Computed values

hexagonal GdCuIn in P-62m was studied in SevenNet-l3i5 (machine-learned potential), where its bulk modulus K equals 71 GPa.
tetragonal CsRbZn2Bi2 in P4mm was studied in PET-MAD-S 1.6 (machine-learned potential), where its formation energy from the elements equals -0.36 eV per atom.
Within DFT (LDA), orthorhombic CaLaGeSn in Amm2 is found to have a calculated band gap Eg of 0.00 eV.
Within HSE06+D3(BJ), monoclinic C14H8Te2 in P21/c is found to have a calculated band gap Eg of 2.52 eV.